Simulation summary

According to GGA-PBEsol, Y4Sb2S3 (space group P-6m2, no. 187) (remark: doubtful: differences from other cells or methods may come from unequal k-meshes, smearings or other settings) has a VRH shear modulus G of 29.38 GPa, a Young's modulus E in the Hill approximation of 76.62 GPa, an elastic tensor component C11 of 100.1 GPa, an elastic tensor component C12 of 52.13 GPa, an elastic tensor component C13 of 45.74 GPa and an elastic tensor component C33 of 98.75 GPa. At the PET-OMat-S (machine-learned potential) level, Na2AgIn3S6 (space group C2/m, no. 12) shows a VRH shear modulus G of 22.38 GPa, a Young's modulus E in the Hill approximation of 58.34 GPa, a maximum zone-centre phonon frequency ω_max of the modelled cell of 272.7 cm⁻¹, an energy of mixing ΔE_mix (reference states: NaInS2 and AgInS2, both in space group R-3m) of -0.863 meV per atom, a Hill-averaged Poisson ratio of 0.303 and a polycrystalline longitudinal sound velocity of 4.189 km/s. According to SevenNet-0 (machine-learned potential), SnPbS2 (space group P4/mmm, no. 123) has a VRH shear modulus G of 21.38 GPa, a Young's modulus E in the Hill approximation of 56.35 GPa, an energy of mixing ΔE_mix (reference states: PbS and SnS, both in space group Fm-3m) of 2.488 meV per atom, a Hill-averaged Poisson ratio of 0.318, a polycrystalline longitudinal sound velocity of 3.582 km/s and a speed of sound (shear waves, polycrystal) of 1.852 km/s. At the MACE-MPA-0 (machine-learned potential) level, Fe2SbAsS2 (space group P-1) shows a VRH shear modulus G of 88.80 GPa, a Young's modulus E in the Hill approximation of 215.8 GPa, a Hill-averaged Poisson ratio of 0.215, a polycrystalline longitudinal sound velocity of 6.059 km/s, a speed of sound (shear waves, polycrystal) of 3.650 km/s and a Debye temperature from elastic constants of 482.3 K. At the PET-OMat-S (machine-learned potential) level, TaMoN2 (space group P-3m1) shows a VRH shear modulus G of 205.1 GPa, a Young's modulus E in the Hill approximation of 512.7 GPa, an elastic tensor component C11 of 523.4 GPa, an elastic tensor component C12 of 214.4 GPa, an elastic tensor component C13 of 226.8 GPa and an elastic tensor component C33 of 724.4 GPa. At the PET-OMAD-S (machine-learned potential) level, PdAuAl4 (space group R-3m, no. 166) shows a VRH shear modulus G of 37.66 GPa, a Young's modulus E in the Hill approximation of 101.2 GPa, an elastic tensor component C11 of 164.6 GPa, an elastic tensor component C12 of 82.06 GPa, an elastic tensor component C13 of 77.27 GPa and an elastic tensor component C33 of 169.7 GPa. According to SevenNet-0+D3(BJ) (machine-learned potential), ordered In0.5Ga0.5AlO3 (space group Cm, no. 8) has a VRH shear modulus G of 60.39 GPa, a Young's modulus E in the Hill approximation of 160.0 GPa, a maximum zone-centre phonon frequency ω_max of the modelled cell of 746.8 cm⁻¹, a Hill-averaged Poisson ratio of 0.325, a polycrystalline longitudinal sound velocity of 6.768 km/s and a speed of sound (shear waves, polycrystal) of 3.447 km/s. According to MACE-MPA-0 (machine-learned potential), Ta5NbCN2 (space group P1, no. 1) has a VRH shear modulus G of 108.7 GPa, a Young's modulus E in the Hill approximation of 289.4 GPa, a maximum zone-centre phonon frequency ω_max of the modelled cell of 630.4 cm⁻¹, an energy of mixing ΔE_mix (reference states: Ta5NbN3 and Ta5NbC3, both in space group Cm) of 12.76 meV per atom, a Hill-averaged Poisson ratio of 0.332 and a polycrystalline longitudinal sound velocity of 5.572 km/s. At the GGA-PBE level, Ta2NbN3 (space group R32, no. 155) shows a VRH shear modulus G of 232.1 GPa, a Young's modulus E in the Hill approximation of 563.9 GPa, a maximum zone-centre phonon frequency ω_max of the modelled cell of 565.1 cm⁻¹ and an energy of mixing ΔE_mix (reference states: TaN and NbN, both in space group P-6m2) of -3.150 meV per atom. According to MACE-MPA-0 (machine-learned potential), LaY3Ta2Nb2O16 (space group C2, no. 5) has a VRH shear modulus G of 57.90 GPa, a Young's modulus E in the Hill approximation of 151.9 GPa, a maximum zone-centre phonon frequency ω_max of the modelled cell of 778.6 cm⁻¹, an energy of mixing ΔE_mix (reference states: La2TaNbO8 and Y2TaNbO8, both in space group C2) of 7.289 meV per atom, a Hill-averaged Poisson ratio of 0.311 and a polycrystalline longitudinal sound velocity of 5.754 km/s. At the SevenNet-0+D3(BJ) (machine-learned potential) level, ordered Sn0.5Si0.5O2 (space group P21, no. 4) (remark: doubtful: it relaxed to a cell whose proportions differ from the given one's by over 8%) shows a VRH shear modulus G of 21.90 GPa, a Young's modulus E in the Hill approximation of 51.33 GPa, a maximum zone-centre phonon frequency ω_max of the modelled cell of 1061 cm⁻¹, a Hill-averaged Poisson ratio of 0.172, a polycrystalline longitudinal sound velocity of 3.695 km/s and a speed of sound (shear waves, polycrystal) of 2.326 km/s. At the rVV10 level, GeSb2Se2Te2 (space group R3m, no. 160) shows a VRH shear modulus G of 21.41 GPa, a Young's modulus E in the Hill approximation of 53.89 GPa, an elastic tensor component C11 of 76.95 GPa, an elastic tensor component C12 of 23.83 GPa and an elastic tensor component C13 of 24.90 GPa. According to PET-OMAD-S (machine-learned potential), ordered Ga0.5Al0.5Sb0.5P0.5 (space group Cm, no. 8) has a VRH shear modulus G of 33.26 GPa, a Young's modulus E in the Hill approximation of 84.68 GPa, a maximum zone-centre phonon frequency ω_max of the modelled cell of 428.7 cm⁻¹, an energy of mixing ΔE_mix (reference states: GaAlP2 and GaAlSb2, both in space group Cm) of 53.17 meV per atom, a Hill-averaged Poisson ratio of 0.273 and a Vickers hardness HV from an empirical formula of 5.022 GPa. According to optB88-vdW, sphalerite-type cadmium selenide has a VRH shear modulus G of 13.19 GPa, a Young's modulus E in the Hill approximation of 36.15 GPa, an elastic tensor component C11 of 56.44 GPa, an elastic tensor component C12 of 41.52 GPa, an elastic tensor component C44 of 19.32 GPa and a maximum zone-centre phonon frequency ω_max of the modelled cell of 174.6 cm⁻¹. As measured, CdSe (F-43m) has a Young's modulus of 53 GPa (film, on GaSb (211)B substrate, nanoindentation). As measured, CdSe (P63mc) has a shear modulus of 15.3 GPa. At the GFN1-xTB (tight binding) level, Ga10AlInP10As2 (space group P1) shows a VRH shear modulus G of 29.94 GPa, a Young's modulus E in the Hill approximation of 76.76 GPa, a maximum zone-centre phonon frequency ω_max of the modelled cell of 400.8 cm⁻¹ and an energy of mixing ΔE_mix (reference states: Ga5AlP5As and Ga5InP5As, both in space group Cm) of -9.636 meV per atom. At the PET-MAD-S 1.6 (machine-learned potential) level, ordered Zn0.75Cd0.25Te0.5Se0.5 (space group Fmm2, no. 42) shows a VRH shear modulus G of 22.59 GPa, a Young's modulus E in the Hill approximation of 58.81 GPa, a maximum zone-centre phonon frequency ω_max of the modelled cell of 203.5 cm⁻¹, an energy of mixing ΔE_mix (reference states: Cd2TeSe and Zn2TeSe, both in space group P-4m2) of 6.866 meV per atom, a Hill-averaged Poisson ratio of 0.302 and a polycrystalline longitudinal sound velocity of 3.789 km/s.